Simulation summary

At the rVV10 level, orthorhombic MoSe3 (#63) shows a formation energy of -0.03 eV atom⁻¹.
According to HSE06, Ta2MoOs (Fm-3m) has an electronic density of states near the Fermi level (within about 0.2 eV) of 0.171 states/eV per atom and a mean magnitude of the group velocity on the Fermi surface of 4.388 10⁵ m/s.
At the r²SCAN level, monoclinic AlTa2W5 (#6) shows an electronic density of states near the Fermi level (within about 0.2 eV) of 0.583 states/eV per atom.
According to MACE-MPA-0+D3(BJ) (machine-learned potential), trigonal S2Se2Te2W3 (#156) (-3% equibiaxial strain in (0001)) has a strain energy of 23.68 meV atom⁻¹ and a mean in-plane normal stress in the tension-positive convention of -6.346 GPa.